Calculations on ZnTe (No. 136) with DFT (r2SCAN) yield a ρ of 5.326 g/cm³, a nearest-neighbor distance averaged over all atoms of 2.626 Å, a unit-cell edge length a of 7.443 Å, a lattice constant c of 4.344 Å and a mean Zn-site bond distance (CN = 4) of 2.653 Å. Experimentally, ZnTe (F-43m) has a density of 5.636 g/cm³ (300 K).
Calculations on TaZnAl2 (I4/mmm) with DFT (r2SCAN) yield an average volume per atom of 15.6 A^3/atom.
Calculations on ordered Cd0.5Hg0.25Zn0.25Te (No. 8) with r2SCAN+D4 yield a computed direct band gap of 0.732 eV.
With vdW-DF2, we obtain for Nb3TiZr4Ge4 (No. 121) (remark: doubtful) an energy of mixing ΔE_mix (reference states: ZrTiGe and ZrNbGe, both in space group P4/nmm) of -1.706 meV atom⁻¹.
With DFT (PBEsol), we obtain for PdCsI3 (No. 12) (remark: doubtful) a ⟨ε∞⟩ of 5.278 and an orientationally averaged refractive index in the long-wavelength limit of 2.297.
Calculations on Ta2NbC2N (Cm) with optB88-vdW (remark: doubtful: it includes the strain energy of another functional's geometry) yield an energy of mixing ΔE_mix (reference states: Ta2NbN3 and Ta2NbC3, both in space group Amm2) of -21.37 meV atom⁻¹.
Calculations on epsilon-Ti2N (No. 136) (+0.75% uniaxial strain along [110]) with WC yield a near-Fermi-level density of states (DOS, window half-width ≈ 0.2 eV) of 0.494 states/eV per atom.
With DFT (r2SCAN), we obtain for ordered Sc0.8Ga0.2N (No. 166) an average volume per atom of 11.0 A^3/atom.
Calculations on InTi3 (No. 139) (+2% uniaxial strain along [001]) with DFT (r2SCAN) yield a lowest zone-center optical phonon frequency (negative if imaginary) of 127.5 cm^-1.
Calculations on PtSrBaGe (No. 160) with DFT (PBEsol) yield an average volume per atom of 34.9 A^3/atom.
Calculations on Cu3Ru5 (No. 187) (on the lattice of Ru5Pt3) with WC yield a near-Fermi-level density of states (DOS, window half-width ≈ 0.2 eV) of 0.798 states/eV per atom.
Calculations on GaAgSTe (No. 9) with hybrid DFT (HSE06) yield a me* of 0.14 m0.